Task: estimate the r2SCAN+rVV10 result for PtTi2Te4 in C2/m.
Answer: max. atomic moment 0.68 μB, saturation magnetization 0.00 T, magnitude of the spin polarisation of the Fermi-level density of states 0.0 % and lowest energy among non-FM spin configurations, referenced to FM -6.2 meV per magnetic atom

Task: estimate the r²SCAN result for PaUAs₄ in P2₁/m, #11 (remark: the magnetic order is undecided).
Answer: max. atomic moment 2.33 μB, saturation magnetization 0.00 T, magnitude of the spin polarisation of the Fermi-level density of states 0.0 % and lowest energy among non-FM spin configurations, referenced to FM -3 meV per magnetic atom

Task: estimate the r²SCAN result for EuCuGa₃ in I4mm, #107.
Answer: max. atomic moment 6.76 μB, saturation magnetization 0.00 T, magnitude of the spin polarisation of the Fermi-level density of states 0.0 % and lowest energy among non-FM spin configurations, referenced to FM -22 meV per magnetic atom

Q: What does r2SCAN+rVV10 give for GdOCl in Pmmn, #59?
A: The max. atomic moment is 6.84 μB, the saturation magnetization is 0.00 T and the lowest energy among non-FM spin configurations, referenced to FM is -5 meV per magnetic atom.

Q: What does r²SCAN give for NdEuNi3As4 in P4mm (remark: 4f moments left out)?
A: The max. atomic moment is 6.67 μB, the saturation magnetization is 0.00 T, the magnitude of the spin polarisation of the Fermi-level density of states is 0.0 % and the lowest energy among non-FM spin configurations, referenced to FM is -10 meV per magnetic atom.

Q: What does r²SCAN give for Gd₃Ni in Cmcm, #63?
A: The max. atomic moment is 7.29 μB, the saturation magnetization is 2.55 T, the magnitude of the spin polarisation of the Fermi-level density of states is 36 % and the lowest energy among non-FM spin configurations, referenced to FM is 22 meV per magnetic atom.

Task: estimate the PBE result for Y₂Fe₂Br in P6̄m2, #187.
Answer: max. atomic moment 1.15 μB, saturation magnetization 0.21 T, magnitude of the spin polarisation of the Fermi-level density of states 24 % and lowest energy among non-FM spin configurations, referenced to FM 1 meV per magnetic atom

Q: What does r²SCAN give for BaLaGe in Pnma, #62?
A: The max. atomic moment is 0.18 μB, the saturation magnetization is 0.10 T, the magnitude of the spin polarisation of the Fermi-level density of states is 30 % and the lowest energy among non-FM spin configurations, referenced to FM is 44 meV per magnetic atom.

Q: What does r²SCAN give for NpGe₃ in Pm3̄m, #221?
A: The max. atomic moment is 3.36 μB, the saturation magnetization is 0.00 T, the magnitude of the spin polarisation of the Fermi-level density of states is 0.0 % and the lowest energy among non-FM spin configurations, referenced to FM is -189 meV per magnetic atom.

Q: What does r²SCAN give for La2Sb in I4/mmm?
A: The max. atomic moment is 0.18 μB, the saturation magnetization is 0.06 T, the magnitude of the spin polarisation of the Fermi-level density of states is 21 % and the lowest energy among non-FM spin configurations, referenced to FM is 23 meV per magnetic atom.

Task: estimate the r²SCAN result for TiCoGa5 in Cmmm (remark: the magnetic order is undecided).
Answer: max. atomic moment 0.84 μB, saturation magnetization 0.14 T, magnitude of the spin polarisation of the Fermi-level density of states 8 % and lowest energy among non-FM spin configurations, referenced to FM 0.0 meV per magnetic atom

Task: estimate the r2SCAN+U result for CuCrO₄ in I4̄, #82 (remark: the magnetic order is undecided).
Answer: max. atomic moment 0.63 μB, saturation magnetization 0.14 T and lowest energy among non-FM spin configurations, referenced to FM 0.0 meV per magnetic atom

Q: What does r²SCAN give for Ba2CoNbO6 in I4/mmm?
A: The max. atomic moment is 2.89 μB, the saturation magnetization is 0.00 T and the lowest energy among non-FM spin configurations, referenced to FM is -32 meV per magnetic atom.

Task: estimate the r²SCAN result for Zr2Co2PbBi in P-4m2.
Answer: max. atomic moment 0.75 μB, saturation magnetization 0.00 T, magnitude of the spin polarisation of the Fermi-level density of states 0.0 % and lowest energy among non-FM spin configurations, referenced to FM -14 meV per magnetic atom

Task: estimate the r²SCAN result for RaEuO₂ in R3̄m, #166 (remark: the magnetic order is undecided).
Answer: max. atomic moment 6.58 μB, saturation magnetization 1.04 T, magnitude of the spin polarisation of the Fermi-level density of states 84 % and lowest energy among non-FM spin configurations, referenced to FM 0.0 meV per magnetic atom

Task: estimate the r²SCAN result for La₂RuSiAs in P4/nmm, #129 (remark: the magnetic order is undecided).
Answer: max. atomic moment 0.08 μB, saturation magnetization 0.03 T and magnitude of the spin polarisation of the Fermi-level density of states 16 %